{"compound": "HgS (mercury sulfide)", "space_group": "P6₃mc", "measured": "HgS (phase not stated): formation enthalpy -58.2 kJ/mol (298 K)", "method": "PBE", "remark": "doubtful", "formation energy [eV/atom]": -0.13}
{"compound": "SnGa₂Ag₉", "space_group": "P3̄m1", "method": "PET-MAD-S 1.6 (machine-learned potential)", "formation energy [eV/atom]": 0.04}
{"compound": "TiSi₂O₆", "space_group": "C2", "method": "TPSS", "remark": "doubtful: it includes the strain energy of another functional's geometry", "formation energy [eV/atom]": -2.89}
{"compound": "Fe₇Ta₆", "space_group": "R3̄m", "method": "PBEsol", "formation energy [eV/atom]": -0.25}
{"compound": "WNbS₄", "space_group": "Pm", "method": "PBE+D3(BJ)", "formation energy [eV/atom]": -1.06}
{"compound": "SnIn", "space_group": "C2/m", "method": "PET-OMAD-S (machine-learned potential)", "remark": "doubtful", "formation energy [eV/atom]": -0.01}
{"compound": "sinoite (disilicon dinitride oxide)", "measured": "formation enthalpy -925 kJ/mol, or -1.917 eV/atom (sinoite, 298.15 K)", "method": "LDA", "remark": "doubtful: it includes the strain energy of another functional's geometry", "formation energy [eV/atom]": -2.05}
{"compound": "Cd₃ZnCl₆Br₂", "space_group": "P3m1", "method": "PBE+D3", "remark": "doubtful: it includes the strain energy of another functional's geometry", "formation energy [eV/atom]": -1.11}
{"compound": "AlScGaInO₆", "space_group": "Cm", "method": "MACE-MPA-0+D3(BJ) (machine-learned potential)", "formation energy [eV/atom]": -2.60}
{"compound": "Al₂Cd", "space_group": "Immm", "method": "LDA", "remark": "doubtful: it includes the strain energy of another functional's geometry", "formation energy [eV/atom]": 0.12}
{"compound": "YLaGeI₂", "space_group": "R3m", "method": "LDA", "remark": "doubtful: it includes the strain energy of another functional's geometry", "formation energy [eV/atom]": -1.47}
{"compound": "ordered Sn₀.₅Si₄.₅C", "space_group": "Cm", "method": "r2SCAN", "formation energy [eV/atom]": 0.43}